Calculated properties

## Hf2ZrTiO8 (C222, #21)
DFT (PBE) results
formation energy per atom: -3.40 eV per atom

## MoReS2Te2 (Cm, #8), two-dimensional crystal, thickness 1 layer
DFT (PBE) results
remark: doubtful: it includes the strain energy of another functional's geometry
formation energy per atom: -0.28 eV per atom

## TiMoAl4 (P2/m, #10)
PET-OMat-S (machine-learned potential) results
formation energy per atom: -0.31 eV per atom

## Hf5ZrNi3Pt3Ge6 (Pmm2, #25)
DFT (PBE) results
remark: doubtful: it includes the strain energy of another functional's geometry
formation energy per atom: -0.88 eV per atom